- YCuSn₂S₄ (P2/m, #10): M11 calculated lowest direct band-gap energy E_dir 5.370 eV
- PtTaF₆ (Fm-3m, #225): r2SCAN+rVV10 formation energy -2.4 eV/atom